{"compound": "Eu4Ir", "space_group": "I41/amd", "method": "DFT-r2SCAN", "L* (CIELAB colour)": 73, "color coordinate a*": 3, "CIELAB b*": 0.00, "chroma C*": 3}
{"compound": "SrMgZn2Ga", "space_group": "I4mm", "method": "DFT-r2SCAN", "L* (CIELAB colour)": 82, "color coordinate a*": 2, "CIELAB b*": 6, "chroma C*": 6}
{"compound": "Ni5PdAl6", "space_group": "Cmmm", "method": "DFT-r2SCAN", "L* (CIELAB colour)": 65, "color coordinate a*": 3, "CIELAB b*": -14, "chroma C*": 14}
{"compound": "Pt2TiIn", "space_group": "Pmmn", "method": "DFT-r2SCAN", "L* (CIELAB colour)": 75, "color coordinate a*": 2, "CIELAB b*": 0.00, "chroma C*": 2}
{"compound": "Sr4AlSb4", "space_group": "P42/nmc", "method": "r²SCAN+rVV10", "L* (CIELAB colour)": 61, "color coordinate a*": 0.00, "CIELAB b*": -5, "chroma C*": 5}
{"compound": "Rh3In2Sn", "space_group": "P-3m1", "method": "DFT-r2SCAN", "L* (CIELAB colour)": 74, "color coordinate a*": 0.00, "CIELAB b*": 4, "chroma C*": 4}
{"compound": "YZn3Mn4O12", "space_group": "Im-3", "method": "r²SCAN+U", "L* (CIELAB colour)": 57, "color coordinate a*": -1, "CIELAB b*": 8, "chroma C*": 8}
{"compound": "NdPtSb", "space_group": "P63mc", "method": "DFT-r2SCAN", "L* (CIELAB colour)": 74, "color coordinate a*": 1, "CIELAB b*": 8, "chroma C*": 8}
{"compound": "B2 NiSi", "space_group": "Pm-3m", "method": "DFT-r2SCAN", "L* (CIELAB colour)": 85, "color coordinate a*": -2, "CIELAB b*": 17, "chroma C*": 17}
{"compound": "Ag2RhGa", "space_group": "P4/mmm", "method": "DFT-r2SCAN", "L* (CIELAB colour)": 75, "color coordinate a*": 4, "CIELAB b*": 1, "chroma C*": 5}
{"compound": "Sc2AgZn16", "space_group": "R3m", "method": "DFT-r2SCAN", "L* (CIELAB colour)": 79, "color coordinate a*": 0.00, "CIELAB b*": -5, "chroma C*": 5}
{"compound": "BaLaPt10", "space_group": "Pmmm", "method": "DFT-r2SCAN", "L* (CIELAB colour)": 84, "color coordinate a*": -2, "CIELAB b*": 3, "chroma C*": 3}
{"compound": "V6Ga2C", "space_group": "I4/mmm", "method": "DFT-r2SCAN", "L* (CIELAB colour)": 77, "color coordinate a*": 2, "CIELAB b*": 1, "chroma C*": 2}
{"compound": "hafnium lead carbide MAX phase", "method": "DFT-r2SCAN", "L* (CIELAB colour)": 76, "color coordinate a*": 0.00, "CIELAB b*": -1, "chroma C*": 1}
{"compound": "La2YScBi4", "space_group": "P2/m", "method": "r²SCAN+rVV10", "L* (CIELAB colour)": 70, "color coordinate a*": 1, "CIELAB b*": -2, "chroma C*": 2}
{"compound": "Cu3Ag", "space_group": "Cmmm", "method": "DFT-r2SCAN", "L* (CIELAB colour)": 86, "color coordinate a*": 2, "CIELAB b*": 9, "chroma C*": 9}